We ran r2SCAN+rVV10 on a (001) slab of ordered Mg0.4Cd0.6Se [I-4m2] (top layer a half layer of Cd, then Se, Mg, Se, Cd, Se and Cd) and found that its Δz of surface Cd (positive away from the slab center) is -1.31 Å.

When the (110) surface of CsCl-type IrGa [Pm-3m] (ending in IrGa over IrGa) is calculated with r²SCAN, the Δz of surface Ir (positive away from the slab center) is -0.13 Å and the Δz of surface Ga (positive away from the slab center) is 0.22 Å.

When the (100) surface of YScSb [P4/nmm] (ending in half a plane of YScSb over YScSb) is calculated with r²SCAN, the Δz of surface Sc (positive away from the slab center) is 0.06 Å, the Δz of surface Sb (positive away from the slab center) is 0.04 Å and the Δz of surface Y (positive away from the slab center) is -0.22 Å.

We ran r²SCAN on the (110) surface of Ba5Mg2 [Ibam] (ending in half a plane of Ba over Mg) and found that its Δz of surface Ba (positive away from the slab center) is -0.07 Å.

We ran r²SCAN on a (103) slab of Ba2CaCu2HgO6 [P4/mmm] (top layer a half layer of CaHg, then CuO) and found that its Δz of surface Ca (positive away from the slab center) is -0.26 Å and its Δz of surface Hg (positive away from the slab center) is -0.29 Å.

When a (111) slab of Cr3Si-type Mo3Sn (top layer a half layer of Sn, then 3 Mo) is calculated with r²SCAN, the Δz of surface Sn (positive away from the slab center) is 0.07 Å.

We ran r²SCAN on a (010) slab of Sc3RuRh2Ge3 [Amm2] (top layer Sc, then Ge) and found that its Δz of surface Sc (positive away from the slab center) is -0.16 Å.

We ran r²SCAN on a (010) slab of Cu2HgSiS4 [Pmn2_1] (top layer 2 S, then 2 Cu) and found that its Δz of surface S (positive away from the slab center) is 0.04 Å.

We ran r²SCAN on a (001) slab of Na2Pd(NO3)4 [P2_1/c] (top layer a half layer of O, then O, N, O, a half layer of O and Na) and found that its Δz of surface O (positive away from the slab center) is -0.19 Å.

We ran r²SCAN on a (20-5) slab of Li8Bi2PdO10 [C2/m] (top layer Li8Bi2PdO10, then Li8Bi2PdO10) and found that its Δz of surface Pd (positive away from the slab center) is -0.09 Å.

When a (100) slab of La5Rh4 [Pnma] (top layer Rh, then 2 La and 2 La) is calculated with r²SCAN, the Δz of surface Rh (positive away from the slab center) is -0.28 Å.

We ran r²SCAN on a (100) slab of TaW [P4/nmm] (top layer TaW, then TaW) and found that its Δz of surface Ta (positive away from the slab center) is -0.05 Å and its Δz of surface W (positive away from the slab center) is -0.16 Å.

We ran r2SCAN+U on a (01-1) slab of NaMn2H2Si3BO11 [P-1] (top layer O, then H (out of HO), O, H, O (out of HO) and SiO) and found that its Δz of surface O (positive away from the slab center) is -0.03 Å.

When a (010) slab of monoclinic Dy2O3 (top layer Dy2O3, then Dy2O3) is calculated with r²SCAN, the Δz of surface Dy (positive away from the slab center) is -0.12 Å.

We ran r²SCAN on a (10-10) slab of PbNb3S6 [P6_3/mcm] (top layer NbS2, then PbNbS2) and found that its Δz of surface Nb (positive away from the slab center) is -0.32 Å and its Δz of surface S (positive away from the slab center) is 0.05 Å.

When a (111) slab of Al [Fm-3m] (top layer Al, then Al) is calculated with r²SCAN, the Δz of surface Al (positive away from the slab center) is 0.01 Å.

We ran r²SCAN on the (011) surface of MgB2C2 [Pnnm] (ending in C over B) and found that its Δz of surface C (positive away from the slab center) is 0.10 Å.

When a (100) slab of Ba3Ge2N2 [P2_1/m] (top layer Ge, then Ba) is calculated with r2SCAN+rVV10, the Δz of surface Ge (positive away from the slab center) is -0.15 Å.

When a (101) slab of ErMn2Si2 [I4/mmm] (top layer a half layer of Er, then Mn) is calculated with r²SCAN, the Δz of surface Er (positive away from the slab center) is -0.22 Å.

We ran r²SCAN on a (111) slab of kieserite-type ZnSeO4·H2O (top layer O, then O) and found that its Δz of surface O (positive away from the slab center) is 0.05 Å.

When a (001) slab of Li4SeO5 [C2/c] (top layer Li, then O and Li) is calculated with r²SCAN, the Δz of surface Li (positive away from the slab center) is -0.21 Å.

We ran r2SCAN+rVV10 on a (001) slab of Ba2P7Cl [P2_1/m] (top layer P, then P and Ba) and found that its Δz of surface P (positive away from the slab center) is 0.05 Å.

When a (01-1) slab of litidionite (KNaCuSi4O10) (top layer a half layer of O, then Si, O, a half layer of O and O) is calculated with r²SCAN, the Δz of surface O (positive away from the slab center) is -0.05 Å.

We ran r²SCAN on a (001) slab of BaPb [Cmcm] (top layer BaPb, then BaPb) and found that its Δz of surface Ba (positive away from the slab center) is 0.16 Å and its Δz of surface Pb (positive away from the slab center) is 0.01 Å.

We ran r²SCAN on a (0001) slab of SrAgAs [P6_3/mmc] (top layer a half layer of Sr, then AgAs) (remark: The ionisation energy lies outside the usual range, so it may be wrong) and found that its Δz of surface Sr (positive away from the slab center) is -0.41 Å.

We ran r²SCAN on a (01-12) slab of Co3Ge2 [R-3m] (top layer Co, then Ge) and found that its Δz of surface Co (positive away from the slab center) is -0.07 Å.

We ran r²SCAN on a (001) slab of OsSbS [P2_1/c] (top layer Sb, then S) and found that its Δz of surface Sb (positive away from the slab center) is -0.09 Å.

We ran r²SCAN on the (101) surface of BaAl4Sb2O12 [I4/m] (ending in Al over 2 O) and found that its Δz of surface Al (positive away from the slab center) is -0.75 Å.

We ran r²SCAN on the (001) surface of CaAl2O4 [P21/c] (ending in 2 O over O) and found that its Δz of surface O (positive away from the slab center) is -0.17 Å.

When a (100) slab of Zr4N3 [I4/mmm] (top layer Zr4N3, then Zr4N3) is calculated with r²SCAN, the Δz of surface Zr (positive away from the slab center) is -0.10 Å and the Δz of surface N (positive away from the slab center) is 0.08 Å.

We ran r²SCAN on a (001) slab of pseudobrookite Ga2TiO5 (top layer Ga, then O) and found that its Δz of surface Ga (positive away from the slab center) is -0.42 Å.

We ran r²SCAN on a (110) slab of CrNiB3 [Cmcm] (top layer Cr, then Ni) and found that its Δz of surface Cr (positive away from the slab center) is -0.12 Å.